DFT results

Compound & Method & Result \\
\hline
Si₂N₂O (110) deposited on RbLuS₂ (101̄4) & r²SCAN+rVV10 with HSE06 band edges & Ev(Si₂N₂O) - Ev(RbLuS₂) -1.12 eV; Ec(Si₂N₂O) - Ec(RbLuS₂) 2.30 eV \\
SiO₂ (110) [I4̄2d]/Sb₂Te₃ (0001) interface & r²SCAN+rVV10 & work of interfacial separation 0.06 J/m^2; d_min (film–substrate) 1.99 Å; interfacial dipole shift 0.46 eV \\